DFT results

Task: estimate the r2SCAN result for IrPSe (Pca21).
Answer: root-mean-square displacement of selenium atoms along a at 298 K 0.054 Å, rms vibrational amplitude of Se in the b direction at 298 K 0.054 Å and Se c-axis RMS displacement at 298 K 0.054 Å

Task: estimate the r2SCAN+U result for monoclinic La2FeGaO6 (P2_1/c).
Answer: root-mean-square displacement of gallium atoms along a at 298 K 0.059 Å, rms vibrational amplitude of Ga in the b direction at 298 K 0.059 Å, Ga c-axis RMS displacement at 298 K 0.058 Å, root-mean-square displacement of oxygen atoms along a at 298 K 0.080 Å, rms vibrational amplitude of O in the b direction at 298 K 0.085 Å and O c-axis RMS displacement at 298 K 0.081 Å

Q: What does r2SCAN+rVV10 give for tetragonal Tl2TeI2Cl4 (I4/m)?
A: The Cl c-axis RMS displacement at 298 K is 0.182 Å and the Cl RMS displacement ⊥ c at 298 K is 0.197 Å.

Q: What does r2SCAN give for MgHgO2 (C2/c)?
A: The root-mean-square displacement of magnesium atoms along a at 298 K is 0.079 Å, the rms vibrational amplitude of Mg in the b direction at 298 K is 0.080 Å, the Mg c-axis RMS displacement at 298 K is 0.084 Å, the root-mean-square displacement of mercury atoms along a at 298 K is 0.074 Å, the rms vibrational amplitude of Hg in the b direction at 298 K is 0.094 Å and the Hg c-axis RMS displacement at 298 K is 0.077 Å.

Q: What does r2SCAN+rVV10 give for orthorhombic Ag2FeSnSe4 (Pmn2_1)?
A: The root-mean-square displacement of silver atoms along a at 298 K is 0.213 Å, the rms vibrational amplitude of Ag in the b direction at 298 K is 0.190 Å, the Ag c-axis RMS displacement at 298 K is 0.178 Å, the root-mean-square displacement of iron atoms along a at 298 K is 0.128 Å, the rms vibrational amplitude of Fe in the b direction at 298 K is 0.144 Å and the Fe c-axis RMS displacement at 298 K is 0.135 Å.

Task: estimate the r2SCAN+rVV10 result for orthorhombic BaSr4S5 (Immm).
Answer: root-mean-square displacement of sulfur atoms along a at 298 K 0.094 Å, rms vibrational amplitude of S in the b direction at 298 K 0.095 Å and S c-axis RMS displacement at 298 K 0.094 Å

Task: estimate the r2SCAN+U result for CeScO3 (Pnma).
Answer: root-mean-square displacement of cerium atoms along a at 298 K 0.070 Å, rms vibrational amplitude of Ce in the b direction at 298 K 0.084 Å, Ce c-axis RMS displacement at 298 K 0.072 Å, root-mean-square displacement of scandium atoms along a at 298 K 0.064 Å, rms vibrational amplitude of Sc in the b direction at 298 K 0.062 Å and Sc c-axis RMS displacement at 298 K 0.063 Å

Q: What does r2SCAN give for monoclinic FrClF4 (C2/c)?
A: The root-mean-square displacement of francium atoms along a at 298 K is 0.204 Å, the rms vibrational amplitude of Fr in the b direction at 298 K is 0.196 Å, the Fr c-axis RMS displacement at 298 K is 0.197 Å, the root-mean-square displacement of chlorine atoms along a at 298 K is 0.198 Å, the rms vibrational amplitude of Cl in the b direction at 298 K is 0.195 Å and the Cl c-axis RMS displacement at 298 K is 0.185 Å.

Task: estimate the r2SCAN result for rhombohedral Rb2Cd(SeO3)2 (R-3m).
Answer: Rb c-axis RMS displacement at 298 K 0.121 Å, Rb RMS displacement ⊥ c at 298 K 0.138 Å, Cd c-axis RMS displacement at 298 K 0.110 Å, Cd RMS displacement ⊥ c at 298 K 0.095 Å, Se c-axis RMS displacement at 298 K 0.100 Å and Se RMS displacement ⊥ c at 298 K 0.098 Å

Q: What does r2SCAN give for tetragonal YMgRh4In2 (P4/mmm)?
A: The In c-axis RMS displacement at 298 K is 0.071 Å and the In RMS displacement ⊥ c at 298 K is 0.069 Å.

Task: estimate the r2SCAN result for trigonal SrSnIrO6 (P-31c).
Answer: Sr c-axis RMS displacement at 298 K 0.078 Å, Sr RMS displacement ⊥ c at 298 K 0.096 Å, Sn c-axis RMS displacement at 298 K 0.091 Å, Sn RMS displacement ⊥ c at 298 K 0.068 Å, Ir c-axis RMS displacement at 298 K 0.082 Å and Ir RMS displacement ⊥ c at 298 K 0.063 Å

Task: estimate the r2SCAN result for Sr2Sc2(B2O5)(BO3)2 (P-1).
Answer: root-mean-square displacement of boron atoms along a at 298 K 0.071 Å, rms vibrational amplitude of B in the b direction at 298 K 0.075 Å, B c-axis RMS displacement at 298 K 0.084 Å, root-mean-square displacement of oxygen atoms along a at 298 K 0.105 Å, rms vibrational amplitude of O in the b direction at 298 K 0.102 Å and O c-axis RMS displacement at 298 K 0.114 Å

Task: estimate the r2SCAN result for tetragonal CaFe2As2 (I4/mmm).
Answer: Ca c-axis RMS displacement at 298 K 0.147 Å, Ca RMS displacement ⊥ c at 298 K 0.113 Å, Fe c-axis RMS displacement at 298 K 0.121 Å, Fe RMS displacement ⊥ c at 298 K 0.094 Å, As c-axis RMS displacement at 298 K 0.107 Å and As RMS displacement ⊥ c at 298 K 0.102 Å

Q: What does r2SCAN+U give for tetragonal Cs2NaMnF6 (I4/mmm)?
A: The Cs c-axis RMS displacement at 298 K is 0.113 Å, the Cs RMS displacement ⊥ c at 298 K is 0.113 Å, the Na c-axis RMS displacement at 298 K is 0.111 Å, the Na RMS displacement ⊥ c at 298 K is 0.144 Å, the Mn c-axis RMS displacement at 298 K is 0.091 Å and the Mn RMS displacement ⊥ c at 298 K is 0.094 Å.

Task: estimate the r2SCAN result for orthorhombic LiAuS (Fddd).
Answer: root-mean-square displacement of sulfur atoms along a at 298 K 0.142 Å, rms vibrational amplitude of S in the b direction at 298 K 0.123 Å and S c-axis RMS displacement at 298 K 0.135 Å

Q: What does r2SCAN+rVV10 give for NaTlAc2Te4 (P2/m)?
A: The root-mean-square displacement of sodium atoms along a at 298 K is 0.209 Å, the rms vibrational amplitude of Na in the b direction at 298 K is 0.202 Å, the Na c-axis RMS displacement at 298 K is 0.190 Å, the root-mean-square displacement of thallium atoms along a at 298 K is 0.148 Å, the rms vibrational amplitude of Tl in the b direction at 298 K is 0.147 Å and the Tl c-axis RMS displacement at 298 K is 0.138 Å.

Q: What does r2SCAN give for TiO2-B?
A: The root-mean-square displacement of titanium atoms along a at 298 K is 0.063 Å, the rms vibrational amplitude of Ti in the b direction at 298 K is 0.063 Å, the Ti c-axis RMS displacement at 298 K is 0.064 Å, the root-mean-square displacement of oxygen atoms along a at 298 K is 0.082 Å, the rms vibrational amplitude of O in the b direction at 298 K is 0.086 Å and the O c-axis RMS displacement at 298 K is 0.079 Å.

Task: estimate the r2SCAN result for β-BaB4O7.
Answer: root-mean-square displacement of oxygen atoms along a at 298 K 0.065 Å, rms vibrational amplitude of O in the b direction at 298 K 0.063 Å and O c-axis RMS displacement at 298 K 0.064 Å

Q: What does r2SCAN give for orthorhombic TiRhSi (Pnma)?
A: The root-mean-square displacement of silicon atoms along a at 298 K is 0.070 Å, the rms vibrational amplitude of Si in the b direction at 298 K is 0.066 Å and the Si c-axis RMS displacement at 298 K is 0.072 Å.

Q: What does r2SCAN+rVV10 give for BaMnSe2 (P21/c)?
A: The root-mean-square displacement of barium atoms along a at 298 K is 0.110 Å, the rms vibrational amplitude of Ba in the b direction at 298 K is 0.102 Å, the Ba c-axis RMS displacement at 298 K is 0.121 Å, the root-mean-square displacement of manganese atoms along a at 298 K is 0.109 Å, the rms vibrational amplitude of Mn in the b direction at 298 K is 0.103 Å and the Mn c-axis RMS displacement at 298 K is 0.131 Å.

Q: What does r2SCAN give for hexagonal ScRuSi?
A: The Sc c-axis RMS displacement at 298 K is 0.064 Å, the Sc RMS displacement ⊥ c at 298 K is 0.069 Å, the Ru c-axis RMS displacement at 298 K is 0.061 Å, the Ru RMS displacement ⊥ c at 298 K is 0.053 Å, the Si c-axis RMS displacement at 298 K is 0.076 Å and the Si RMS displacement ⊥ c at 298 K is 0.065 Å.

Q: What does r2SCAN+U give for MnTi2O5 (C2/c)?
A: The root-mean-square displacement of oxygen atoms along a at 298 K is 0.079 Å, the rms vibrational amplitude of O in the b direction at 298 K is 0.073 Å and the O c-axis RMS displacement at 298 K is 0.077 Å.

Task: estimate the r2SCAN result for hexagonal AuTaS2 (P-6m2).
Answer: Au c-axis RMS displacement at 298 K 0.064 Å, Au RMS displacement ⊥ c at 298 K 0.136 Å, Ta c-axis RMS displacement at 298 K 0.055 Å, Ta RMS displacement ⊥ c at 298 K 0.060 Å, S c-axis RMS displacement at 298 K 0.061 Å and S RMS displacement ⊥ c at 298 K 0.071 Å

Task: estimate the r2SCAN result for orthorhombic BaSrTa2O7 (Immm).
Answer: root-mean-square displacement of tantalum atoms along a at 298 K 0.060 Å, rms vibrational amplitude of Ta in the b direction at 298 K 0.053 Å, Ta c-axis RMS displacement at 298 K 0.060 Å, root-mean-square displacement of oxygen atoms along a at 298 K 0.088 Å, rms vibrational amplitude of O in the b direction at 298 K 0.084 Å and O c-axis RMS displacement at 298 K 0.088 Å

Task: estimate the r2SCAN result for monoclinic IrSiS (P2_1/c).
Answer: root-mean-square displacement of iridium atoms along a at 298 K 0.052 Å, rms vibrational amplitude of Ir in the b direction at 298 K 0.050 Å, Ir c-axis RMS displacement at 298 K 0.052 Å, root-mean-square displacement of silicon atoms along a at 298 K 0.062 Å, rms vibrational amplitude of Si in the b direction at 298 K 0.059 Å and Si c-axis RMS displacement at 298 K 0.059 Å

Task: estimate the r2SCAN result for monoclinic La2SiO4(CN2) (P2_1/c).
Answer: root-mean-square displacement of carbon atoms along a at 298 K 0.081 Å, rms vibrational amplitude of C in the b direction at 298 K 0.082 Å, C c-axis RMS displacement at 298 K 0.095 Å, root-mean-square displacement of oxygen atoms along a at 298 K 0.100 Å, rms vibrational amplitude of O in the b direction at 298 K 0.101 Å and O c-axis RMS displacement at 298 K 0.098 Å

Task: estimate the r2SCAN+rVV10 result for rhombohedral MgCdSe2 (R3m).
Answer: Mg c-axis RMS displacement at 298 K 0.132 Å, Mg RMS displacement ⊥ c at 298 K 0.132 Å, Cd c-axis RMS displacement at 298 K 0.142 Å, Cd RMS displacement ⊥ c at 298 K 0.147 Å, Se c-axis RMS displacement at 298 K 0.124 Å and Se RMS displacement ⊥ c at 298 K 0.127 Å

Q: What does r2SCAN+U give for orthorhombic MgFeGaO4 (Imma)?
A: The root-mean-square displacement of magnesium atoms along a at 298 K is 0.071 Å, the rms vibrational amplitude of Mg in the b direction at 298 K is 0.069 Å, the Mg c-axis RMS displacement at 298 K is 0.069 Å, the root-mean-square displacement of iron atoms along a at 298 K is 0.062 Å, the rms vibrational amplitude of Fe in the b direction at 298 K is 0.068 Å and the Fe c-axis RMS displacement at 298 K is 0.066 Å.

Task: estimate the r2SCAN result for rhombohedral BiMgO3 (R3).
Answer: Bi c-axis RMS displacement at 298 K 0.075 Å, Bi RMS displacement ⊥ c at 298 K 0.072 Å, Mg c-axis RMS displacement at 298 K 0.082 Å, Mg RMS displacement ⊥ c at 298 K 0.080 Å, O c-axis RMS displacement at 298 K 0.091 Å and O RMS displacement ⊥ c at 298 K 0.084 Å

Q: What does r2SCAN give for monoclinic Ba2EuNbO6 (C2/c)?
A: The root-mean-square displacement of barium atoms along a at 298 K is 0.093 Å, the rms vibrational amplitude of Ba in the b direction at 298 K is 0.100 Å, the Ba c-axis RMS displacement at 298 K is 0.092 Å, the root-mean-square displacement of europium atoms along a at 298 K is 0.066 Å, the rms vibrational amplitude of Eu in the b direction at 298 K is 0.068 Å and the Eu c-axis RMS displacement at 298 K is 0.065 Å.

Q: What does r2SCAN give for trigonal BiGeSbO6 (P312)?
A: The O c-axis RMS displacement at 298 K is 0.084 Å and the O RMS displacement ⊥ c at 298 K is 0.078 Å.

Task: estimate the r2SCAN result for K3Cu(CN)4 (R3c).
Answer: K c-axis RMS displacement at 298 K 0.161 Å, K RMS displacement ⊥ c at 298 K 0.201 Å, Cu c-axis RMS displacement at 298 K 0.163 Å, Cu RMS displacement ⊥ c at 298 K 0.161 Å, C c-axis RMS displacement at 298 K 0.159 Å and C RMS displacement ⊥ c at 298 K 0.168 Å